compound; symmetry; case; functional; result
orthorhombic NbPS(001) surface; Immm, orthorhombic; 17.8 Å film; GGA-PBE; D(E) averaged from about 0.2 eV below to about 0.2 eV above E_F 0.425 states/eV per atom
hexagonal LiC₆(101̄0) surface; P6/mmm, hexagonal; 11.2 Å film; optB88-vdW; D(E) averaged from about 0.2 eV below to about 0.2 eV above E_F 0.270 states/eV per atom
hexagonal NbMnGe(101̄0) surface; P6̄2m, hexagonal; 11.0 Å film; r2SCAN meta-GGA; "D(E) averaged from about 0.2 eV below to about 0.2 eV above E_F 0.619 states/eV per atom; near-E_F spin polarization -0.36 %; maximum site-projected spin moment 3.214 μ_B"
TaNbS2Se2; C2/m; -; DFT-LDA; D(E) averaged from about 0.2 eV below to about 0.2 eV above E_F 0.512 states/eV per atom